In experiments on unstrained HfO2 (monoclinic, P21/c), the band gap is 5.7 eV. GW (G0W0 from PBE) gives hafnium dioxide (Pca2₁) (under uniaxial strain of +1% in the [100] direction) (remark: doubtful: the k-points may have missed a band edge, or a crossing of bands) a computed band gap of 5.97 eV.
PBE predicts that CrF3 (R-3c) (+3.6% biaxial strain in the (0001) plane, other dimensions held) has a computed band gap of 1.00 eV.